Simulation summary

Os₄Rh₃B₄ [Fmmm, #69]; PBE; atomic volume 11.5 Å³/atom
Ni₂F₅ [Cmmm, #65]; r2SCAN+U; mass per unit volume 3.94 g/cm^3; energy above the convex hull of competing phases 70 meV/atom; density of states at the Fermi level 0.13 per eV per atom
LiNi₃O₄ [Pm3̄m, #221]; PBEsol, harmonic; PBEsol frequency of the lowest zone-center optical mode (imaginary given as negative) 142 cm^-1; highest Γ-point phonon frequency without LO-TO splitting (PBEsol) 475 cm^-1; PBEsol-calculated frequency of the lowest-lying cell-doubling phonon (negative for an unstable mode) 125 cm^-1; PBEsol frequency of the most unstable phonon mode (negative, or 0 if no mode is unstable) 0 cm^-1; maximum phonon frequency (PBEsol) 475 cm^-1; centroid of the PBEsol phonon density of states 305 cm^-1
Li₃Cu₂SbO₆ [C2/m, #12], compare: mixture; RPBE against the same mixture; E_RPBE(compound) − E_RPBE(competing-phase mixture) 50 meV/atom
AgZnAl [Pnma]; r2SCAN; mass per unit volume 7.07 g/cm^3; energy above the convex hull of competing phases 30 meV/atom; cohesive energy of the solid 2.65 eV per atom; density of states at the Fermi level 0.12 per eV per atom
CuF₃ [R3̄c, #167]; PBEsol, harmonic; PBEsol frequency of the lowest zone-center optical mode (imaginary given as negative) 118 cm^-1; highest Γ-point phonon frequency without LO-TO splitting (PBEsol) 540 cm^-1; PBEsol-calculated frequency of the lowest-lying cell-doubling phonon (negative for an unstable mode) 90 cm^-1; PBEsol frequency of the most unstable phonon mode (negative, or 0 if no mode is unstable) 0 cm^-1; maximum phonon frequency (PBEsol) 562 cm^-1; centroid of the PBEsol phonon density of states 285 cm^-1
RbBF4 [I41/amd]; r2SCAN+rVV10 (remark: without LO-TO splitting); highest optical phonon frequency at Γ 1072 cm^-1
Pt₂Ge₃ [Pnma, #62]; r2SCAN; net magnetization 0.00 μ_B/atom